the reaction MoF6* + B* → MoF5* + BF* on Mo(110) precovered with 23.2 B per nm², 1.12 nm² cell by harmonic transition-state theory on RPBE//rev-vdW-DF2 (remark: a ligand has nearly left the adsorbed molecule; only an estimate, as no saddle converged) => log10 of the backward rate constant in s⁻¹ (300 °C, per site at unit coverages) 2.0